Simulation summary

Ta3HfLaO11 in C2, #5 / r2SCAN / mean Bader basin volume (La): 19.0 Å³ / mean Bader basin volume (Hf): 9.7 Å³ / mean Bader basin volume (Ta): 9.0 Å³ / mean Bader basin volume (O): 13.7 Å³
La2Ca3Si4 in P21/c, #14 / r2SCAN / shear modulus: 39.4 GPa / Young's modulus: 95.0 GPa / Poisson ratio: 0.21 / density: 3.59 g/cm³ / hydrostatic bulk modulus: 52.7 GPa / universal anisotropy index: 0.47